Q: What does ωB97M-V//ωB97X-D3(BJ) give for gaseous CuCp2 (name: bis(cyclopentadienyl)copper)?
A: The C 2p character of the excess-electron orbital in the rearranged anion is 71 %, the Cu 3d character of the excess-electron orbital in the rearranged anion is 28 % and the √⟨r²⟩ for the orbital holding the added electron in the rearranged anion is 2.5 angstrom.

Task: estimate the ωB97M-V//ωB97X-D3(BJ) result for gaseous Pt(allyl)2 (name: bis(allyl)platinum) (remark: the ion is at best metastable).
Answer: C 2p character of the excess-electron orbital in the rearranged anion 38 %, Pt 6s character of the excess-electron orbital in the rearranged anion 29 %, Pt 5d character of the excess-electron orbital in the rearranged anion 11 %, contribution from outside the free atoms' occupied shells to the added electron's orbital in the rearranged anion 19 % and √⟨r²⟩ for the orbital holding the added electron in the rearranged anion 2.5 angstrom

Q: What does ωB97M-V//ωB97X-D3(BJ) give for gaseous CuCp(C2H4) (name: (cyclopentadienyl)(ethylene)copper) (remark: the ion is at best metastable)?
A: The C 2p character of the excess-electron orbital in the rearranged anion is 76 %, the Cu 3d character of the excess-electron orbital in the rearranged anion is 9 %, the contribution from outside the free atoms' occupied shells to the added electron's orbital in the rearranged anion is 8 % and the √⟨r²⟩ for the orbital holding the added electron in the rearranged anion is 2.0 angstrom.